According to rev-vdW-DF2//r²SCAN+rVV10, butylamine adsorbed on bare Cu(111) (0.88 nm² cell) (remark: this method missed its lab check on desorption) has a ΔE_ads for the molecularly adsorbed state (negative = stable) of -1.00 eV.